Computed values

[r2SCAN+D3(BJ)+SOC] ordered In0.125Al0.875P0.5As0.5 in Pm, substitutional Ge impurity at the P site (site 2 of 4), 1 of 16 replaced (remark: doubtful: it includes the strain energy of another functional's geometry): substitution energy = 2.5 eV
[r2SCAN+D3(BJ)] ZnSb2Te in R3m, substitutional I impurity at the Te site, 1 of 7 replaced: substitution energy = 0.1 eV
[PBEsol] ordered Mg1.5Zn0.5IrSi in P3m1, substitutional Mn impurity at the Mg site (next to 4 Ir, 4 Mg and 3 Si), 1 of 12 replaced: substitution energy = 1.0 eV
[HSE06] MgCdSe2 in Pmc21, In substituting for Cd, 1 in 8 (remark: doubtful: it includes the strain energy of another functional's geometry): substitution energy = 1.3 eV
[r2SCAN+SOC] Au3Ag3Al2 in P-62m, substitutional Cu impurity at the Au site, 1 of 9 replaced: substitution energy = 0.5 eV
[N12] Cd2Hg3Se3Te2 in Cm, Cl substituting for Se (site 3 of 3), 1 in 9 (remark: doubtful): substitution energy = -0.4 eV
[MS0] Hf5In3 in P6_3/mcm, substitutional Zr impurity at the Hf site (8-fold site), 1 of 20 replaced (remark: doubtful: it includes the strain energy of another functional's geometry): substitution energy = -0.2 eV
[SCAN+rVV10] L12 PdCu3 in Pm-3m, substitutional Sc impurity at the Pd site, 1 of 8 replaced (remark: doubtful: it includes the strain energy of another functional's geometry): substitution energy = -0.1 eV
[PET-OMAD-S (machine-learned potential)] Y6PtIn2 in P-62m, Ge substituting for In, 1 in 6: substitution energy = -0.8 eV
[HSE06] CuAlSTe in Cc, substitutional As impurity at the Te site, 1 of 10 replaced (remark: doubtful: it includes the strain energy of another functional's geometry): substitution energy = 1.2 eV
[SevenNet-0 (machine-learned potential)] Nb2Pt3 in C2/m, substitutional Au impurity at the Pt site (next to 8 Nb and 4 Pt), 1 of 21 replaced: substitution energy = 1.0 eV
[r2SCAN+rVV10] Zn4S3Se in P63mc, Br substituting for Se, 1 in 6: substitution energy = 1.9 eV
[vdW-DF2] ordered Hf0.5Zr0.5SnSe4 in P-3m1, substitutional P impurity at the Se site (site 2 of 4), 1 of 24 replaced (remark: doubtful): substitution energy = 1.6 eV
[MACE-MPA-0 (machine-learned potential)] BaInSb in Pnma, substitutional Bi impurity at the Sb site, 1 of 8 replaced: substitution energy = 0.3 eV
[PBEsol] YPd5Al2 in Fmmm, Ni substituting for Al, 1 in 8: substitution energy = 2.0 eV
[HSE06] URu2Si2 in C2/m, Zr substituting for U, 1 in 6 (remark: doubtful: it includes the strain energy of another functional's geometry): substitution energy = 0.3 eV
[MACE-MPA-0 (machine-learned potential)] CoNi2Sn4 in R-3m, Fe substituting for Ni, 1 in 8: substitution energy = 0.9 eV
[r2SCAN+SOC] BaPdSi3 in I4mm, substitutional Sb impurity at the Si site (5-fold site), 1 of 15 replaced (remark: doubtful: it includes the strain energy of another functional's geometry): substitution energy = -0.3 eV
[r2SCAN] Ba4Mg3 in Cmmm, substitutional Al impurity at the Mg site, 1 of 12 replaced: substitution energy = 0.0 eV
[r2SCAN+rVV10] Hf6ZrN7 in C2/m, O substituting for N (site 3 of 4), 1 in 21 (remark: doubtful: it includes the strain energy of another functional's geometry): substitution energy = -0.9 eV
[SevenNet-l3i5 (machine-learned potential)] kesterite Cu2ZnGeS4, substitutional Pb impurity at the Zn site, 1 of 5 replaced: substitution energy = 1.4 eV
[SevenNet-l3i5 (machine-learned potential)] Pd2Cu2Sn in C2/m, Zn substituting for Pd, 1 in 12 (remark: doubtful: it relaxed to a cell whose proportions differ from the given one's by over 8%): substitution energy = 0.4 eV
[r2SCAN] RuH in Fm-3m, Fe substituting for Ru, 1 in 16: substitution energy = -0.1 eV
[LDA] 1T-PtS2, substitutional Sc impurity at the Pt site, 1 of 9 replaced (remark: doubtful: it includes the strain energy of another functional's geometry): substitution energy = -2.4 eV